β-Ga2O3 [C2/m], Be on Ga's site next to interstitial H, in its lowest form at each charge by HSE (remark: the supercell may bias an open shell's anisotropy; not checked against measurements) => E_f(strained) − E_f(unstrained) for q = +1 at EF = E_VBM, hydrostatic ΔV/V0 = -1.5% -73 meV, E_f(strained) − E_f(unstrained) for q = +1 at EF = E_VBM, hydrostatic ΔV/V0 = +1.5% 67 meV, strain-induced shift in formation energy under -2% in-plane biaxial strain on (001), q = +1, EF = E_VBM -37 meV, strain-induced shift in formation energy under +2% in-plane biaxial strain on (001), q = +1, EF = E_VBM 110 meV, formation energy relative to the unstrained crystal at -1% strain under [100] uniaxial stress, charge +1, Fermi energy at the valence band edge 41 meV, formation energy relative to the unstrained crystal at +1% strain under [100] uniaxial stress, charge +1, Fermi energy at the valence band edge -41 meV
hexagonal La₂O₃ [#164], Al–N complex (Al_{La}–N_{O}), lowest formation energy configuration for each q by HSE (remark: the supercell may bias an open shell's anisotropy; not checked against measurements) => E_f(strained) − E_f(unstrained) for q = +2 at EF = E_VBM, hydrostatic ΔV/V0 = -1.5% 2 meV, E_f(strained) − E_f(unstrained) for q = +2 at EF = E_VBM, hydrostatic ΔV/V0 = +1.5% -19 meV, strain-induced shift in formation energy under -2% in-plane biaxial strain on (001), q = +2, EF = E_VBM -211 meV, strain-induced shift in formation energy under +2% in-plane biaxial strain on (001), q = +2, EF = E_VBM 260 meV, change in defect formation energy at -1% strain under uniaxial stress along [100] for charge state +2, most favorable orientation, Fermi level at the VBM -13 meV, change in defect formation energy at +1% strain under uniaxial stress along [100] for charge state +2, most favorable orientation, Fermi level at the VBM -40 meV
MgO, Sc–H complex (Sc_{Mg}–Hᵢ), lowest formation energy configuration for each q by HSE (remark: the pair may not be bound; not checked against measurements) => E_f(strained) − E_f(unstrained) for q = +2 at EF = E_VBM, hydrostatic ΔV/V0 = -1.5% 170 meV, E_f(strained) − E_f(unstrained) for q = +2 at EF = E_VBM, hydrostatic ΔV/V0 = +1.5% -165 meV, ΔEf at -2% biaxial strain in the (001) plane, lowest-energy defect orientation, q = +2, EF = E_VBM 409 meV, ΔEf at +2% biaxial strain in the (001) plane, lowest-energy defect orientation, q = +2, EF = E_VBM -254 meV, change in defect formation energy at -1% strain under uniaxial stress along [110] for charge state +2, most favorable orientation, Fermi level at the VBM 120 meV, change in defect formation energy at +1% strain under uniaxial stress along [110] for charge state +2, most favorable orientation, Fermi level at the VBM -5 meV
wurtzite ZnO [P63mc], Ag on Zn's site next to Al on Zn's site, in its lowest form at each charge by HSE (remark: not checked against measurements) => E_f(strained) − E_f(unstrained) for q = +1 at EF = E_VBM, hydrostatic ΔV/V0 = -1.5% 54 meV, E_f(strained) − E_f(unstrained) for q = +1 at EF = E_VBM, hydrostatic ΔV/V0 = +1.5% -54 meV, strain-induced shift in formation energy under +2% in-plane biaxial strain on (001), q = +1, EF = E_VBM -228 meV, change in defect formation energy at -1% strain under uniaxial stress along [100] for charge state +1, most favorable orientation, Fermi level at the VBM 30 meV, change in defect formation energy at +1% strain under uniaxial stress along [100] for charge state +1, most favorable orientation, Fermi level at the VBM -37 meV
sapphire (Al₂O₃), Ca–Ca complex (Ca_{Al}–Ca_{Al}), lowest formation energy configuration for each q by HSE (remark: the pair may not be bound; not checked against measurements) => E_f(strained) − E_f(unstrained) for q = -2 at EF = E_VBM, hydrostatic ΔV/V0 = -1.5% 617 meV, E_f(strained) − E_f(unstrained) for q = -2 at EF = E_VBM, hydrostatic ΔV/V0 = +1.5% -607 meV, strain-induced shift in formation energy under -2% in-plane biaxial strain on (001), q = -2, EF = E_VBM 1500 meV, strain-induced shift in formation energy under +2% in-plane biaxial strain on (001), q = -2, EF = E_VBM -1886 meV, change in defect formation energy at -1% strain under uniaxial stress along [100] for charge state -2, most favorable orientation, Fermi level at the VBM 234 meV, change in defect formation energy at +1% strain under uniaxial stress along [100] for charge state -2, most favorable orientation, Fermi level at the VBM -360 meV
monoclinic HfO₂, Ba–C complex (Ba_{Hf}–C_{O}), lowest formation energy configuration for each q by HSE (remark: not checked against measurements) => E_f(strained) − E_f(unstrained) for q = +2 at EF = E_VBM, hydrostatic ΔV/V0 = -1.5% 333 meV, E_f(strained) − E_f(unstrained) for q = +2 at EF = E_VBM, hydrostatic ΔV/V0 = +1.5% -374 meV, strain-induced shift in formation energy under -2% in-plane biaxial strain on (001), q = +2, EF = E_VBM 366 meV, strain-induced shift in formation energy under +2% in-plane biaxial strain on (001), q = +2, EF = E_VBM -546 meV, formation energy relative to the unstrained crystal at -1% strain under [100] uniaxial stress, charge +2, Fermi energy at the valence band edge 25 meV, formation energy relative to the unstrained crystal at +1% strain under [100] uniaxial stress, charge +2, Fermi energy at the valence band edge -47 meV
GaN, Ca–Mg complex (Ca_{Ga}–Mg_{Ga}), lowest formation energy configuration for each q by HSE (remark: the pair may not be bound; not checked against measurements) => E_f(strained) − E_f(unstrained) for q = -2 at EF = E_VBM, hydrostatic ΔV/V0 = -1.5% 277 meV, E_f(strained) − E_f(unstrained) for q = -2 at EF = E_VBM, hydrostatic ΔV/V0 = +1.5% -275 meV, strain-induced shift in formation energy under -2% in-plane biaxial strain on (001), q = -2, EF = E_VBM 520 meV, strain-induced shift in formation energy under +2% in-plane biaxial strain on (001), q = -2, EF = E_VBM -871 meV, change in defect formation energy at -1% strain under uniaxial stress along [100] for charge state -2, most favorable orientation, Fermi level at the VBM 16 meV, change in defect formation energy at +1% strain under uniaxial stress along [100] for charge state -2, most favorable orientation, Fermi level at the VBM -174 meV
HfZrO₄ [#7], Y–Y complex (Y_{Hf}–Y_{Zr}), ordered alloy, lowest-energy configuration for each charge state by HSE (remark: the pair may not be bound; not checked against measurements) => E_f(strained) − E_f(unstrained) for q = -2 at EF = E_VBM, hydrostatic ΔV/V0 = -1.5% 303 meV, E_f(strained) − E_f(unstrained) for q = -2 at EF = E_VBM, hydrostatic ΔV/V0 = +1.5% -284 meV, strain-induced shift in formation energy under -2% in-plane biaxial strain on (001), q = -2, EF = E_VBM 499 meV, strain-induced shift in formation energy under +2% in-plane biaxial strain on (001), q = -2, EF = E_VBM -440 meV, formation energy relative to the unstrained crystal at -1% strain under [100] uniaxial stress, charge -2, Fermi energy at the valence band edge 22 meV, formation energy relative to the unstrained crystal at +1% strain under [100] uniaxial stress, charge -2, Fermi energy at the valence band edge -20 meV
4H-SiC, Si-site Re, lowest formation energy configuration for each q by HSE (remark: not checked against measurements) => E_f(strained) − E_f(unstrained) for q = -1 at EF = E_VBM, hydrostatic ΔV/V0 = -1.5% 162 meV, E_f(strained) − E_f(unstrained) for q = -1 at EF = E_VBM, hydrostatic ΔV/V0 = +1.5% -157 meV, strain-induced shift in formation energy under -2% in-plane biaxial strain on (001), q = -1, EF = E_VBM 315 meV, strain-induced shift in formation energy under +2% in-plane biaxial strain on (001), q = -1, EF = E_VBM -490 meV, change in defect formation energy at -1% strain under uniaxial stress along [100] for charge state -1, most favorable orientation, Fermi level at the VBM 8 meV, change in defect formation energy at +1% strain under uniaxial stress along [100] for charge state -1, most favorable orientation, Fermi level at the VBM -118 meV
InP, In-site Os, lowest formation energy configuration for each q by HSE => E_f(strained) − E_f(unstrained) for q = +1 at EF = E_VBM, hydrostatic ΔV/V0 = -1.5% -98 meV, E_f(strained) − E_f(unstrained) for q = +1 at EF = E_VBM, hydrostatic ΔV/V0 = +1.5% 95 meV, ΔEf at -2% biaxial strain in the (001) plane, lowest-energy defect orientation, q = +1, EF = E_VBM -49 meV, ΔEf at +2% biaxial strain in the (001) plane, lowest-energy defect orientation, q = +1, EF = E_VBM 244 meV, change in defect formation energy at -1% strain under uniaxial stress along [110] for charge state +1, most favorable orientation, Fermi level at the VBM 21 meV, change in defect formation energy at +1% strain under uniaxial stress along [110] for charge state +1, most favorable orientation, Fermi level at the VBM 61 meV
diamond-cubic Ge [Fd-3m], Sb on Ge's site next to a vacancy of Ge, in its lowest form at each charge by HSE (remark: the spin is unsure) => E_f(strained) − E_f(unstrained) for q = -1 at EF = E_VBM, hydrostatic ΔV/V0 = -1.5% -70 meV, E_f(strained) − E_f(unstrained) for q = -1 at EF = E_VBM, hydrostatic ΔV/V0 = +1.5% 52 meV, ΔEf at -2% biaxial strain in the (001) plane, lowest-energy defect orientation, q = -1, EF = E_VBM -355 meV, ΔEf at +2% biaxial strain in the (001) plane, lowest-energy defect orientation, q = -1, EF = E_VBM -169 meV, change in defect formation energy at -1% strain under uniaxial stress along [110] for charge state -1, most favorable orientation, Fermi level at the VBM -132 meV, change in defect formation energy at +1% strain under uniaxial stress along [110] for charge state -1, most favorable orientation, Fermi level at the VBM -53 meV
alpha-quartz SiO₂ [#154], P–Sn complex (P_{Si}–Sn_{Si}), lowest formation energy configuration for each q by HSE (remark: the supercell may bias an open shell's anisotropy; not checked against measurements) => change in defect formation energy at -1.5% volumetric strain under hydrostatic deformation, charge state 0 50 meV, change in defect formation energy at +1.5% volumetric strain under hydrostatic deformation, charge state 0 -45 meV, formation energy at -2% (001) biaxial strain relative to the unstrained crystal, q = 0 64 meV, formation energy at +2% (001) biaxial strain relative to the unstrained crystal, q = 0 -52 meV, strain-induced shift in formation energy for the lowest-energy defect orientation, uniaxial stress along [100], -1% strain, q = 0 -20 meV, strain-induced shift in formation energy for the lowest-energy defect orientation, uniaxial stress along [100], +1% strain, q = 0 -36 meV
AlN, Sc–Zr complex (Sc_{Al}–Zr_{Al}), lowest formation energy configuration for each q by HSE (remark: not checked against measurements) => E_f(strained) − E_f(unstrained) for q = +1 at EF = E_VBM, hydrostatic ΔV/V0 = -1.5% 305 meV, E_f(strained) − E_f(unstrained) for q = +1 at EF = E_VBM, hydrostatic ΔV/V0 = +1.5% -295 meV, strain-induced shift in formation energy under -2% in-plane biaxial strain on (001), q = +1, EF = E_VBM 633 meV, strain-induced shift in formation energy under +2% in-plane biaxial strain on (001), q = +1, EF = E_VBM -656 meV, change in defect formation energy at -1% strain under uniaxial stress along [100] for charge state +1, most favorable orientation, Fermi level at the VBM 105 meV, change in defect formation energy at +1% strain under uniaxial stress along [100] for charge state +1, most favorable orientation, Fermi level at the VBM -122 meV